Calculated properties

lanthanum palladium germanide La2Pd2Ge (C2/c, monoclinic) by DFT (r2SCAN) → optical absorption per unit volume of a small spherical particle in water between 400 and 700 nm 16 μm²/μm³, optical absorption per unit volume of a small spherical particle in water between 700 and 1350 nm 4.5 μm²/μm³
chromium phosphide CrP (Pnma, orthorhombic) by DFT (r2SCAN) → shear modulus μ 92.6 GPa, elastic modulus (E) 205 GPa, Poisson's ratio σ 0.11, crystallographic density Dx 4.95 g cm⁻³, B 84.9 GPa, universal anisotropic index 0.63 [experiment: density = 5.49 g/cm³ (X-ray)]
SrRh2Zn3 intermetallic (Cmcm, orthorhombic) by DFT (r2SCAN) → unscreened free-electron (Drude) plasma energy 3.22 eV, minimum unscreened plasma energy over polarizations 2.75 eV, lowest volume plasmon energy Ep 12.11 eV, localized surface plasmon resonance quality factor −ε1/ε2 at 633 nm 0.28, total solar absorptance of an opaque surface 42 %, daylight transmittance of a 10 nm film 33 %
BaSrYSbO6 (F-43m, cubic) by hybrid DFT (HSE06) → computed smallest direct band-gap energy Eg,dir 5.61 eV, computed Eg (with SOC) 5.61 eV, computed lowest direct bandgap including spin-orbit interaction 5.61 eV
BaEr2CoO5 (Pnma) by r2SCAN+U → largest local spin moment inside an atomic sphere, neglecting 4f moments 2.49 μB, E(best non-AM order) − E(best AM order) -1.0 meV per magnetic atom
Ba3YIr2O9 (P63/mmc) by DFT (r2SCAN) → mean Bader effective charge QB of Ba 1.61 e, mean Bader effective charge QB of Y 2.19 e, mean Bader effective charge QB of Ir 1.82 e, mean Bader effective charge QB of O -1.18 e
Sc8SnS4 (I4/m) by DFT (r2SCAN) → Sc 3d PDOS at EF (states/eV/Sc atom) 0.56, Sn 5s PDOS at EF (states/eV/Sn atom) 0.018, Sn 5p PDOS at EF (states/eV/Sn atom) 0.18, S 3p PDOS at EF (states/eV/S atom) 0.037
C6H5BrN2 (P2_1/c, monoclinic) by r2SCAN+rVV10 → 4p-projected electron count per Br site in the occupied bands 5.7, bromine 4p band centre (filled states only, valence band top at zero) -0.33 eV